DFT results

Q: What does r²SCAN+rVV10 give for CO substituting for Se in freestanding monolayer 2H-MoSe2?
A: The most stable charge with Fermi level in mid gap is 0.00 e.

Q: What does DFT (r2SCAN) give for In2O3 in the Ia-3 structure with 1.56% substitution of In by Sn (4.8×10²⁰ cm⁻³) (periodic neutral impurity centers of point group -3, first coordination shell of 6 O, pristine r2SCAN lattice vectors, non-SOC calculation) (remark: not checked against measurements; another form is close in energy, and other methods may prefer it)?
A: The Fermi level above the conduction band edge (undoped host with as many electrons in rigid bands) is 0.845 eV and the density of states at the Fermi level (undoped host with as many electrons in rigid bands) is 1.1e+21 per eV per cm³.

Q: What does ωB97M-V//ωB97X-D3(BJ) give for the gas-phase silylation reaction RhCl(CO)2 + Si2Cl6 → Rh(SiCl3)(CO)2 + SiCl4 (remark: not checked against measurements)?
A: The transition-state enthalpy at 298 K (relative to the separated reactants, singlet path, step 2 of 2) is -94.7 kJ/mol.

Task: estimate the RPBE//rev-vdW-DF2 result for CH3* → CH2* + H* on Ru(10-11) (remark: not checked against measurements).
Answer: reaction energy (each species adsorbed separately) -0.23 eV

Q: What does optB88-vdW//r²SCAN+rVV10 give for (1-ethyl-1,4-cyclohexadiene)(ethylbenzene)ruthenium adsorbed on a full inhibitor layer of (dimethylamino)trimethylsilane (bound by SiMe3(NMe2) + H* → SiC3H9* + C2H7N; 2.8 per nm²) on amorphous SiO2 with 4.1 OH per nm² (1.45 nm² cell) (remark: not checked against measurements; crowded by its periodic images; one patch of a glass that a learned potential made; the slab has a lower form)?
A: The molecular adsorption energy (negative if bound) is -0.91 eV.

Q: What does DFT (PBEsol) give for Ce-doped polar orthorhombic ZrO2 (Pca2₁) with Ce on 6.25% of cation sites ((001) film, εxx = εyy = +1%, single SQS cell (Zr30Ce2O64)) (remark: not checked against measurements)?
A: The mean static permittivity (at fixed strain) is 29.0, the static permittivity normal to the film (at fixed strain) is 30.5, the mean optical permittivity is 5.68, the static permittivity along the long axis a (at fixed strain) is 24.4, the static permittivity along b (at fixed strain) is 32.1 and the static permittivity along the polar axis c (at fixed strain) is 30.5.

Q: What does RPBE ΔSCF on r²SCAN+rVV10 geometries give for a surface Mo atom (bonded to O and 10 Mo, and to O of the adsorbate; 1.1 Å below the adsorbate-free surface's top heavy atom) beside intact adsorbed H2O2 on (110) surface of molybdenum with a 2×1 superstructure of oxygen in threefold hollows at half-monolayer coverage (0.89 nm⁻² coverage) (remark: at best metastable, as a reacted form is lower)?
A: The core-level Mo 3d5/2 binding energy (from the Fermi level, calibrated to one measured line) is 228.04 eV and the core-level Mo 3d5/2 binding-energy shift (relative to the substrate's own line) is 0.14 eV.

Q: What does r²SCAN with semicore states give for a Zn atom (bonded to 5 O at 1.93 to 2.14 Å) in amorphous InGaZnO4 of low density (5.53 g/cm³) (defect-free, quenched sample 6) (remark: such values missed their lab check; a learned potential made the glass)?
A: The quadrupole coupling C_Q of ⁶⁷Zn is 17.7 MHz.

Q: What does CCSD(T)//PBE0-D3(BJ) give for the gas-phase reaction IrCl(CO)3 → Ir(CO)3 + Cl (remark: not checked against measurements)?
A: The reaction enthalpy at 298 K is 386.5 kJ/mol.

Task: estimate the r²SCAN+rVV10 result for SiH4 adsorbed on the clean α-MoO3(010) surface (adsorbed as the whole molecule, 0.77 per square nanometre) (remark: at best metastable, as a reacted form is lower in r2SCAN+rVV10).
Answer: shortest nonbonded distance from adsorbate Si to surface O 3.20 Å and largest change in Si-H bond length on adsorption 0.003 Å

Task: estimate the optB88-vdW//rev-vdW-DF2 result for CH3CCHCCH2* → CH2CCHCCH2* + H* on Ni/Si-terminated NiSi(111) (remark: not checked against measurements).
Answer: reaction energy (each species adsorbed separately) -0.03 eV

Q: What does B3LYP-D4/C-PCM give for the second transition state in the aqueous cleavage of the Si-Si bond of Si(OH)3-SiH2OH (a cluster model of silicon) by water (3 further explicit waters, in pure water, associative path; at this point: H transfer)?
A: The Si-Si distance (bond to the leaving group) is 2.361 Å and the magnitude of the imaginary frequency is 428 cm-1.

Task: estimate the transition-state theory with Eckart tunneling on ωB97M-V//ωB97X-D3(BJ) result for the gas-phase ligand-exchange reaction CuCl + Al(C2H5)3 → Cu(C2H5) + Al(C2H5)2Cl (remark: not checked against measurements; in ωB97M-V at 300 °C it's limited by collisions, so only an upper bound; overstated, as the saddle lies below the reactants; the pair may be trapped as a complex).
Answer: log10 of the rate constant in cm³ molecule⁻¹ s⁻¹ (100 °C, high-pressure limit) -9.5, log10 of the rate constant in cm³ molecule⁻¹ s⁻¹ (200 °C, high-pressure limit) -9.5, log10 of the rate constant in cm³ molecule⁻¹ s⁻¹ (300 °C, high-pressure limit) -9.4 and log10 of the rate constant in cm³ molecule⁻¹ s⁻¹ (400 °C, high-pressure limit) -9.4

Task: estimate the DFT (r2SCAN) result for an Na atom inserted into amorphous Si3N4 (Fermi level in the centre of the gap) (remark: not checked against measurements; a learned potential made the glass; the guest binds to a flaw of the glass in some cells).
Answer: most stable charge state 1 e

Task: estimate the r²SCAN with semicore states result for a Zn atom (bonded to 5 O at 1.99 to 2.21 Å) in amorphous indium-zinc oxide (1:2 In:Zn) (defect-free quenched configuration #2) (remark: such values missed their lab check; a learned potential made the glass).
Answer: quadrupole coupling C_Q of ⁶⁷Zn 12.3 MHz

Task: estimate the hybrid DFT (HSE06) result for an O vacancy near the interface of HfO2/SiO2 on Si(001) (0.3 Å into the Si from interface 1, the upper (001) face of Si against SiO2, total charge 0, reaction: Si-Si + H2O → Si-OH + H-Si) (remark: one path at one site in one model; not checked against measurements).
Answer: energy of the initial state relative to the neutral site alone and H2O in the gas -1.45 eV, energy of the transition state relative to the neutral site alone and H2O in the gas 1.87 eV and energy of the final state relative to the neutral site alone and H2O in the gas 0.23 eV

Q: What does HSE06 on r²SCAN geometries give for an O atom (bonded to 2 In, 1 Ga and 1 Zn; 3.35 Å from the defect) at interstitial H (charge +1; as a hydroxyl; nearest metals Zn at 2.3 Å, Zn at 2.5 Å, Zn at 2.5 Å, In at 2.6 Å and In at 2.7 Å) in a-InGaZnO (In:Ga:Zn = 3:1:2) (remark: such values missed their lab check; a learned potential made the glass)?
A: The quadrupole coupling C_Q of ¹⁷O is 2.38 MHz.

Task: estimate the HISS result for a divacancy (V2) in c-Si (overall spin moment 1 μB when the defect charge is +1, 0 μB when it is 0) (remark: may be a broken-symmetry spin state; this method missed its lab check).
Answer: transition level above valence band (+1/0) 0.29 eV and transition level below conduction band (+1/0) 1.13 eV

Q: What does r²SCAN+rVV10 give for a substrate-free film of 10 cation layers cut parallel to (11-20) from a wurtzite-type AlN crystal (P63mc) (both in-plane lattice parameters strained by -2%, bare faces) (remark: not checked against measurements; the k-mesh can miss a band edge)?
A: The electron affinity (from the bulk band edge, mean of both faces) is 1.01 eV.

Q: What does ωB97M-V without VV10//ωB97X-D3(BJ) give for gaseous Hf(NHMe)(OMe)3 (name: trimethoxo(methylamido)hafnium)?
A: The dipole moment is 0.30 D.

Q: What does PBE0-D3(BJ)//ωB97X-D3(BJ) give for VO(NH2)3 → VO(NH2)2 + NH2 (gas phase) (remark: not checked against measurements)?
A: The bond dissociation energy at 0 K is 2.97 eV.

Task: estimate the r²SCAN on r²SCAN+rVV10 geometries result for an O atom (bonded to H and C, and to Mg of the surface; donating an H bond to O) of intact adsorbed EtOH on clean MgO(100) (0.71 nm⁻² coverage).
Answer: Bader charge of O (ground state) -1.26 e, Bader charge of O (with the core hole, counting its charge) -0.76 e and adsorbate's gain of Bader electrons with the core hole (which overstates the charge transfer) 0.16

Q: What does hybrid DFT (HSE06) give for a substitutional N impurity at the O site in theta-Al2O3 (ground-state configuration in each charge state) (remark: the supercell may bias an open shell's anisotropy; not checked against measurements)?
A: The transition level above the valence band top at a hydrostatic volume change of -1.5% (+1/0) is 1.294 eV, the transition level above the valence band top at a hydrostatic volume change of +1.5% (+1/0) is 1.342 eV, the transition level above the valence band top at -2% biaxial strain in the (001) plane (+1/0) is 1.001 eV, the transition level above the valence band top at +2% biaxial strain in the (001) plane (+1/0) is 1.591 eV, the transition level above the valence band top at -1% strain under uniaxial stress along [100] (+1/0) is 1.211 eV and the transition level above the valence band top at +1% strain under uniaxial stress along [100] (+1/0) is 1.422 eV.

Q: What does rev-vdW-DF2 give for H2 adsorbed on Mo/Si-terminated tetragonal MoSi2(110) (remark: this method missed its lab check on binding energies)?
A: The harmonic free energy of adsorption at 10 Pa (200 °C) is 0.36 eV, the harmonic free energy of adsorption at 10 Pa (300 °C) is 0.56 eV and the harmonic free energy of adsorption at 10 Pa (400 °C) is 0.75 eV.